We ran HSE06-D3(BJ)//r²SCAN+rVV10 on the reaction C2H3O2* + N2H4 → AcOH + NHNH2* at a full inhibitor layer of acetic acid (bound by AcOH + OH* → C2H3O2* + H2O; 0.7 per nm²) on SiOCH model surface of methylated a-SiO2 (2.8 Si-CH3/nm², 1.4 OH/nm²) (slab cell with a surface area of 1.45 nm²) (remark: r2SCAN+rVV10 missed its lab check on layers' densities and losses; a higher saddle may lie on the way; one patch of a glass that a learned potential made; the slab may have a lower form) and found that its energy barrier with respect to the adsorbed state is 0.82 eV and its ETS − E(separated reactants) is 0.30 eV.
We ran HSE06-D3(BJ)//r²SCAN+rVV10 on the reaction C4H11O3Si* + H2O → Si(nBu)(OH)3 + OH* at a full inhibitor layer of butyltrihydroxysilane (bound by Si(nBu)(OH)3 + OH* → SiC4H11O3* + H2O; 4.2 per nm²) on amorphous HfO2 with 6.7 OH per nm² (1.19 nm² cell) (remark: r2SCAN+rVV10 missed its lab check on layers' densities and losses; a higher saddle may lie on the way; a lower path may exist; one patch of a glass that a learned potential made; the reference surface relaxed to a lower form) and found that its energy barrier with respect to the adsorbed state is 1.12 eV and its ETS − E(separated reactants) is 0.37 eV.
We ran RPBE//r²SCAN+rVV10 on the reaction Ru(EtCp)2 → C14H17Ru* + H* (by C-H scission; Ru(EtCp)2 = bis(ethylcyclopentadienyl)ruthenium) on bare (100) face of copper (slab cell with a surface area of 1.01 nm²) (remark: r2SCAN+rVV10 missed its lab check on barriers; crowded by its periodic images) and found that its energy barrier with respect to the adsorbed state is 1.61 eV.
We ran optB88-vdW//r²SCAN+rVV10 on the reaction HfCp(OMe)3 → C8H13HfO3* + H* (by C-H scission, on the surface's metal atoms; HfCp(OMe)3 = (cyclopentadienyl)trimethoxohafnium) on distorted cubic TaN(100), bare (slab cell with a surface area of 1.54 nm²) (remark: r2SCAN+rVV10 missed its lab check on barriers; a structure isn't fully relaxed; its electronic state is in doubt; the ideal slab's distortion is peculiar to this cell) and found that its energy barrier with respect to the adsorbed state is 1.45 eV and its ETS − E(separated reactants) is -2.73 eV.
We ran rev-vdW-DF2//r²SCAN+rVV10 on the reaction Mo(cht)(CO)3 → Mo(cht)(CO)2* + CO* (Mo(cht)(CO)3 = tricarbonyl(cycloheptatriene)molybdenum) at a full inhibitor layer of butanethiol (bound by BuSH → C4H9S* + ½ H2; 6.1 per nm²) on bare (110) face of tungsten (slab cell with a surface area of 1.48 nm²) (remark: not checked against measurements; from a constrained structure, not a true saddle; its electronic state is in doubt; the inhibitors move aside, over an unknown barrier) and found that its energy barrier with respect to the adsorbed state is 8.36 eV.
We ran rev-vdW-DF2//r²SCAN+rVV10 on the reaction HfCl4 → HfCl3* + Cl* on 2×1-reconstructed Ge(100) with both atoms of each dimer terminated by one H apiece (slab cell with a surface area of 1.28 nm²) (remark: r2SCAN+rVV10 missed its lab check on barriers) and found that its energy barrier with respect to the adsorbed state is 1.50 eV and its ETS − E(separated reactants) is 1.04 eV.
When the reaction Rh(acac)3 → C15H20O6Rh* + H* (by C-H scission; Rh(acac)3 = tris(acetylacetonato)rhodium) on bare (0001) face of ruthenium (slab cell with a surface area of 1.57 nm²) is calculated with r²SCAN+rVV10 (remark: this method missed its lab check on barriers; crowded by its periodic images; the adsorbed molecule has a nearly broken bond), the energy barrier with respect to the adsorbed state is 1.07 eV.
When the reaction RuH(PhEt)* + H2 → RuH2(PhEt·H)* on Si(100)-(2×1), with one H on each dimer atom, carrying the product of Ru(PhEt)(Et-chd) → Ru(PhEt)* + Et-chd (slab cell with a surface area of 1.18 nm²) is calculated with optB88-vdW//r²SCAN+rVV10 (remark: not checked against measurements; a lower path may exist; the precursor's own reaction is doubtful), the energy barrier with respect to the adsorbed state is 1.33 eV and the ETS − E(separated reactants) is 1.22 eV.
When the reaction Hf(MeCp)2Me(OMe) → C14H19HfO* + H* (by C-H scission; Hf(MeCp)2Me(OMe) = methoxo(methyl)bis(methylcyclopentadienyl)hafnium) on bare (111) face of platinum (slab cell with a surface area of 1.07 nm²) is calculated with rev-vdW-DF2//r²SCAN+rVV10 (remark: r2SCAN+rVV10 missed its lab check on barriers; its electronic state is in doubt), the energy barrier with respect to the adsorbed state is 0.91 eV and the ETS − E(separated reactants) is -0.83 eV.
We ran rev-vdW-DF2//r²SCAN+rVV10 on the reaction Ru(CO)3(dmbd·H)* + H2 → RuH(CO)3* + dmbd·H2 on amorphous WO3 with 4.1 OH per nm² (a model of tungsten's native oxide), carrying the product of O-H* + Ru(dmbd)(CO)3 → O-Ru(CO)3(dmbd·H)* (slab cell with a surface area of 1.46 nm²) (remark: not checked against measurements; a higher saddle may lie on the way; one patch of a glass that a learned potential made) and found that its energy barrier with respect to the adsorbed state is 1.19 eV and its ETS − E(separated reactants) is 1.07 eV.
When the reaction [C4H10Si]H* + MoCl5 → [C4H10Si]MoCl4* + HCl at a full inhibitor layer of butylsilane (bound by SiH3(nBu) → SiC4H11* + ½ H2; 5.6 per nm²), less one molecule per cell, on bare TiN(100) slab (slab cell with a surface area of 1.78 nm²) is calculated with r²SCAN+rVV10 (remark: not checked against measurements; a lower path may exist; from a constrained structure, not a true saddle; other bonds change too; the adsorbed precursor is ionized, so this holds only at about one per cell; the true top may be higher), the energy barrier with respect to the adsorbed state is 3.16 eV.
We ran r²SCAN+rVV10 on the reaction C4H9S* → C4H8 + SH* at a full inhibitor layer of butanethiol (bound by BuSH → C4H9S* + H*; 5.1 per nm²) on pristine C54-TiSi2(001) (slab cell with a surface area of 1.57 nm²) (remark: this method missed its lab check on layers' densities and losses; the slab has a lower form) and found that its barrier height is 1.72 eV, its energy of reaction to the adsorbed products is 1.07 eV, its reaction energy after desorption of the gaseous product is 1.57 eV and its gaseous product desorption energy is 0.50 eV.
We ran RPBE//r²SCAN+rVV10 on the reaction Ru(acac)3 → C15H20O6Ru* + H* (by C-H scission; Ru(acac)3 = tris(acetylacetonato)ruthenium) on disordered RuO2 layer on Ru(0001), with 3.8 OH per nm² (a model of ruthenium's native oxide) (slab cell with a surface area of 1.57 nm²) (remark: r2SCAN+rVV10 missed its lab check on barriers; its electronic state is in doubt; one patch of a glass that a learned potential made) and found that its energy barrier with respect to the adsorbed state is 0.69 eV and its ETS − E(separated reactants) is 1.53 eV.
We ran optB88-vdW//r²SCAN+rVV10 on the reaction Mo(PhEt)2 → Mo(PhEt)* + PhEt (Mo(PhEt)2 = bis(ethylbenzene)molybdenum) on amorphous MoO3, OH coverage 4.1 nm⁻² (native MoOx model) (slab cell with a surface area of 1.46 nm²) (remark: r2SCAN+rVV10 missed its lab check on barriers; a lower path may exist; from a constrained structure, not a true saddle; one patch of a glass that a learned potential made) and found that its energy barrier with respect to the adsorbed state is 0.77 eV and its ETS − E(separated reactants) is -2.03 eV.
We ran rev-vdW-DF2//r²SCAN+rVV10 on the reaction Hf(NMe2)4 → Hf(NMe2)3* + NMe2* (Hf(NMe2)4 = tetrakis(dimethylamido)hafnium) at a full inhibitor layer of butanethiol (bound by BuSH → C4H9S* + H*; 4.4 per nm²), less one molecule per cell, on bare (010) surface plane of NiSi (Pnma indexing, shortest cell edge along b) (slab cell with a surface area of 1.13 nm²) (remark: not checked against measurements; crowded by its periodic images; from a constrained structure, not a true saddle; the reference layer relaxed to a lower form; the slab has a lower form) and found that its energy barrier with respect to the adsorbed state is 3.72 eV.
We ran r²SCAN+rVV10 on the reaction Mo(cht)(CO)3 → Mo(cht)(CO)2* + CO (Mo(cht)(CO)3 = tricarbonyl(cycloheptatriene)molybdenum) on wurtzite CoO(0001) with 5.7 bridging OH per nm² (a model of cobalt's native oxide) (1.40 nm² cell) (remark: this method missed its lab check on barriers; an approximate top, which may be no true saddle; includes a rearrangement of the surface; the adsorbed molecule has a nearly broken bond; the saddle may be that of another motion) and found that its energy barrier with respect to the adsorbed state is 1.13 eV.
We ran optB88-vdW//r²SCAN+rVV10 on the reaction SiCl4 → SiCl3* + Cl* (opening one of the surface's Si-Ge bonds) on Si0.5Ge0.5(100)-2×1 surface with one chlorine atom bonded to each end of every dimer (slab cell with a surface area of 1.22 nm²) (remark: r2SCAN+rVV10 missed its lab check on barriers; one random arrangement of the alloy) and found that its energy barrier with respect to the adsorbed state is 2.80 eV and its ETS − E(separated reactants) is 2.41 eV.
We ran rev-vdW-DF2//r²SCAN+rVV10 on the reaction O-H* + MoO2(acac)2 → O-MoO2(acac)* + Hacac (MoO2(acac)2 = bis(acetylacetonato)dioxomolybdenum) at a full inhibitor layer of (dimethylamino)trimethylsilane (bound by SiMe3(NMe2) + H* → SiC3H9* + C2H7N; 2.7 per nm²), less one molecule per cell, on amorphous Al2O3 with 7.2 OH per nm² (1.11 nm² cell) (remark: not checked against measurements; crowded by its periodic images; one patch of a glass that a learned potential made; the slab has a lower form) and found that its energy barrier with respect to the adsorbed state is 0.92 eV.
We ran HSE06-D3(BJ)//r²SCAN+rVV10 on the reaction MoO2(acac)* + H2 → (MoO2(acac)·H2)* (with its H-H bond parted) on hydroxylated monoclinic ZrO2(-111), with 4.5 bridging OH per nm², carrying the product of O-H* + MoO2(acac)2 → O-MoO2(acac)* + Hacac (1.33 nm² cell) (remark: not checked against measurements; a lower path may exist) and found that its energy barrier with respect to the adsorbed state is 1.51 eV and its ETS − E(separated reactants) is 1.32 eV.
When the reaction Si-H* + Hf(NEtMe)4 → Si-Hf(NEtMe)3* + HNEtMe (Hf(NEtMe)4 = tetrakis(ethylmethylamido)hafnium) on 4H-SiC(0001):H (one Si–H bond per topmost Si) (slab cell with a surface area of 1.56 nm²) is calculated with optB88-vdW//r²SCAN+rVV10 (remark: r2SCAN+rVV10 missed its lab check on barriers; a lower path may exist; on the hexagonally stacked one of this polytype's two terraces; the saddle may be that of another motion), the energy barrier with respect to the adsorbed state is 1.65 eV and the ETS − E(separated reactants) is 0.76 eV.
We ran HSE06-D3(BJ)//r²SCAN+rVV10 on the reaction N-[C6H12BO2]* + Hf(NMe2)4 → N-Hf(NMe2)3* + [C6H12BO2]NMe2 (Hf(NMe2)4 = tetrakis(dimethylamido)hafnium) at a full inhibitor layer of pinacolborane (bound by HBpin + H* → BC6H12O2* + H2; 1.7 per nm²), less one molecule per cell, on amorphous Si3N4 surface with 4.3 NH2 nm⁻² and 4.3 NH nm⁻² (slab cell with a surface area of 1.16 nm²) (remark: not checked against measurements; crowded by its periodic images; its edge-sharing tetrahedra may be unusually reactive; one patch of a glass that a learned potential made; the slab has a lower form) and found that its energy barrier with respect to the adsorbed state is 2.54 eV.
When the reaction O-H* + Ru(EtCp)2 → O-Ru(EtCp)* + EtCpH (Ru(EtCp)2 = bis(ethylcyclopentadienyl)ruthenium) at a full inhibitor layer of aniline (bound by aniline + OH* → C6H6N* + H2O; 4.3 per nm²), less one molecule per cell, on amorphous InGaZnO4 with 6.9 OH/nm² (slab cell with a surface area of 1.16 nm²) is calculated with r²SCAN+rVV10 (remark: not checked against measurements; a spectator ligand has slipped on or left its metal; crowded by its periodic images; from a constrained structure, not a true saddle; one patch of a glass that a learned potential made; the slab has a lower form), the energy barrier with respect to the adsorbed state is 3.49 eV.
We ran HSE06-D3(BJ)//r²SCAN+rVV10 on the reaction O-H* + HfCl4 → O-HfCl3* + HCl on GaN(0001) fully covered by OH and H2O in a 3:1 ratio, one per top Ga site (slab cell with a surface area of 1.05 nm²) (remark: r2SCAN+rVV10 missed its lab check on barriers; a lower path may exist; includes a surface proton's move; other bonds change too; the polar slab has an unscreened field; the slab has a lower form) and found that its energy barrier with respect to the adsorbed state is 0.30 eV.